First-principles data

When oxygen vacancy (V_O) close to the interface between amorphous Al2O3 and amorphous In3GaZn2O8 (a-Al2O3 side, 2.0 Å from interface 1, local coordination 2 Al + 1 In) is calculated with r2SCAN (remark: one site in one model; shallow levels aren't counted; a nearby site is lower; a lower state of another sort isn't counted; a lower structure may be missing), the Fermi-level-independent charge state in the band gap of amorphous In3GaZn2O8 is 2 e. When near-interface Sn_In in an a-HfO2/a-In3GaZn2O8 stack (z = 1.5 Å into amorphous In3GaZn2O8, with z = 0 at interface 1) is calculated with TASK (remark: one site in one model; shallow levels aren't counted), the Fermi-level-independent charge state in the band gap of amorphous In3GaZn2O8 is 1 e.